Within rev-vdW-DF2, the band of the bend of OH bonded to Si (mixed with the bend of OH bonded to Mo; Mo-O stretch of O bonded to Mo; the higher in wavenumber of 2 such; one mode per cell) at the reacting site after the step O-MoOCl3* + H2O → O-MoOCl2(OH)* + HCl (earlier: MoOCl4 binds at O-H and loses Cl as HCl) on α-cristobalite SiO$_{2}$(101) surface with 4.9 single silanol groups per nm² (cell area 1.6 nm²) (remark: such values missed their lab check in r2SCAN+rVV10; the product may have lower forms) is found to have a harmonic vibrational frequency of 1009 1/cm.
Within r²SCAN with half a core hole, an O atom (of a hydroxyl; neighbours Ga at 1.97 Å (which has 5 O), In at 2.22 Å (6 O), In at 2.47 Å (6 O); H at 0.975 Å; 0.97 Å from the defect) at interstitial H (charge +1; as a hydroxyl; nearest metals Ga at 2.4 Å, In at 2.6 Å, Ga at 2.7 Å, Ga at 2.7 Å and In at 3.2 Å) in amorphous oxide with a metal composition of In:Ga:Zn = 3:2:1 (broadened by 1 eV, energy scale aligned to the experimental peak of ZnO) (remark: not checked against measurements; a learned potential made the glass) is found to have an absolute height of the 1st of 3 peaks in the oxygen K-edge absorption spectrum of 1.16 Mb, a σ$_{peak}$ (O K-edge, 2nd of 3 peaks) of 1.18 Mb and an oxygen K-edge X-ray absorption cross section at peak 3 of 3 of 0.96 Mb.
Rhenium substituting for silicon (Re$_{\mathrm{Si}}$) in 4H-SiC (4H, defect at Si(k), charge state +2 with S = 1/2, symmetry close to C1) was studied in HSE06, where its spin population summed over all C atoms equals 0.12 electrons, its spin population summed over all Re atoms equals 0.70 electrons and its spin population summed over all Si atoms equals 0.17 electrons.
An ordered monolayer of the amine C4H11N (R-NH2 → RNH2*, R = butyl) on bare Nb(110) surface (molecular coverage 4.34 nm⁻², 1 per periodic cell) was studied in rev-vdW-DF2 (remark: not checked against measurements), where its energy change per molecule on reaction of the gas with the uncoated surface (negative if energy is released) equals -1.21 eV, its monolayer formation energy per unit area from the uncoated surface and the gas (negative if favourable) equals -5.3 eV/nm² and its Φ$_{bare}$ equals 4.68 eV.
Within ωB97M(2) with measured sublimation enthalpies and rev-vdW-DF2's formation energy of the solid, ScSi(s) formation via ScBr$_{3}$(g) + 5/6 Si$_{3}$H$_{8}$(g) → ScSi(s) + 3/2 SiBr$_{2}$(g) + 10/3 H$_{2}$(g) (remark: the same calculation in ωB97M-V missed its lab check) is found to have a ΔH$_{rxn}$(298 K) of 1.98 eV.
a free-standing rutile (P42/mnm) SnO$_{2}$(110) slab with 6 cation layers (2×1 cell, bare faces, 1 zinc in place of tin and 1 oxygen vacancy per 43 Å² cell, dopants in the first cation layer from the surface) was studied in PBEsol on r²SCAN+rVV10 geometries (remark: not checked against measurements), where its solution energy (taking up wurtzite ZnO and giving off rutile SnO2) equals 0.463 eV per Zn and its change in vacuum-level offset upon doping (face nearer the dopants minus far face) equals -0.59 eV.
Within HISS, iridium substituting for gallium (Ir$_{\mathrm{Ga}}$) in β-Ga$_{2}$O$_{3}$ (6-fold O-coordinated Ga site, mean distance 2.00 Å, total magnetic moment 2 μB for q = +2 and 1 μB for q = +1) (remark: the host also self-traps holes; such barriers missed their lab check, and real ones can be far lower) is found to have a classical hole capture barrier at charge +1 from the configuration coordinate diagram of 0.10 eV and a hole capture barrier from Marcus theory (initial charge state +1) of 0.09 eV.
aqueous-phase rupture of the Si–O linkage in Si(OH)$_{3}$-OGe(OH)$_{3}$, a cluster mimicking the oxide on SiGe, by H$_{3}$PO$_{4}$ in the presence of H$_{3}$O⁺ (with 3 extra water molecules treated explicitly, 1 mol L⁻¹ preassembled etchant, via an associative pathway) was studied in ωB97M-V/SMD//B3LYP-D4 (remark: this method missed its lab check), where its Gibbs free energy of activation ΔG‡ at 25 °C for the greatest climb from the reactants or any previously reached minimum equals 61.3 kJ/mol and its base-10 logarithm of the per-bond Eyring rate in s⁻¹ at 25 °C and a pre-associated etchant concentration of 1 mol L⁻¹ equals 2.0.
Within transition-state theory on r²SCAN+rVV10, the reaction N-Si(SiCl3)(NH2)2* + NH3 → N-Si(NH2)3* + SiHCl3 (co-reactant's ligand exchange; following N-H* + Si2Cl6 → N-Si(SiCl3)Cl2* + HCl and then N-Si(SiCl3)Cl2* + NH3 → N-Si(SiCl3)Cl(NH2)* + HCl and then N-Si(SiCl3)Cl(NH2)* + NH3 → N-Si(SiCl3)(NH2)2* + HCl; the grafted Si is bonded to one NH of the surface; SiCl3 = trichlorosilyl) on β-Si$_{3}$N$_{4}$(0001) surface with 6.0 NH$_{2}$/nm² and 6.0 NH/nm² (1.50 nm² supercell) (remark: this method missed its lab check on barriers) is found to have a base-10 log of the elementary-step rate constant, in s⁻¹, from the adsorbed initial state at 300 °C of 4.8 and a base-10 log of the elementary-step rate constant, in s⁻¹, from the adsorbed initial state at 400 °C of 5.6.
Within r2SCAN, Cl diffusion along the Σ13 (320)[001] symmetric tilt grain boundary in fcc Cu (remark: this method missed its lab check; may depend on the cell's width) is found to have a change in diffusion activation energy from bulk to boundary (direction of lowest activation energy) of -0.31 eV and an E$_{a}$,gb(min) − E$_{a}$,bulk + ΔE$_{seg}$ of -1.59 eV.
Within r2SCAN, N at a vacancy of W near W on Si's site in W5Si3 (I4/mcm) (replacing one 8h Si atom) is found to have a Δr(N, nearest ideal W site) of 1.31 Å.
Within r2SCAN, antimony replacing a dangling-bond silicon atom back-bonded to three silicon atoms close to the Si(001)–Si$_{2}$N$_{2}$O interface (depth in Si = 1.0 Å, relative to interface 2) (remark: one site in one model; not checked against measurements) is found to have a passivation reaction energy (negative if exothermic) exchanging atoms with rhombohedral Sb and Si (Fermi level at mid-gap of Si) of -0.94 eV.
Within r2SCAN, an O atom (bonded to 1 Ga and 2 Zn; 3.18 Å from the defect) at an O vacancy holding one H (charge +1; as H on metal; the missing O was bonded to 2 Ga and 1 Zn; nearest metals Ga at 1.6 Å, Zn at 1.9 Å, Ga at 2.1 Å, Zn at 3.4 Å and Zn at 3.7 Å) in non-crystalline Ga-Zn oxide of metal composition Ga:Zn = 2:1 (remark: such values missed their lab check; a learned potential made the glass) is found to have a ¹⁷O quadrupolar coupling constant C_Q of 3.37 MHz and an asymmetry parameter of the nuclear quadrupole interaction of 0.88.
Within r2SCAN, substitutional Mg on the Al site at the Al-core 30° Shockley partial in cubic AlP (F$\bar{4}$3m, no. 216) (Burgers vector 1/6⟨112⟩, line along ⟨110⟩, glide plane (111), core structure: glide set, with its core atoms paired along the line, one defect per 15.5 Å of line) (remark: this method missed its lab check in Si) is found to have a binding energy to the dislocation in charge state 0 (positive = attractive) of 1.40 eV.
Within PBE0-D3(BJ)//ωB97X-D3(BJ), the homogeneous gas reaction in which Rh(CH$_{2}$CHCH$_{2}$)(CO)$_{2}$ oxidatively adds Cl$_{2}$ to afford Rh(CH$_{2}$CHCH$_{2}$)Cl$_{2}$(CO)$_{2}$ (remark: the same calculation in ωB97M-V missed its lab check on transition metals' reaction enthalpies) is found to have a ΔH of reaction at 298 K of -198.6 kJ/mol.
Within r²SCAN+rVV10, the reaction O-H* + SiH2(NEt2)2 → O-SiH2(NEt2)* + HNEt2 (first ligand exchange) on hydroxylated monoclinic-phase HfO$_{2}$(001) at 7.6 bridging OH per nm² (1.06 nm² supercell) (remark: crowded by its periodic images) is found to have a zero-point correction to the activation barrier (from the start of the path) of 0.00 eV and a zero-point correction to E$_{TS}$ − E(separated reactants) of 0.03 eV.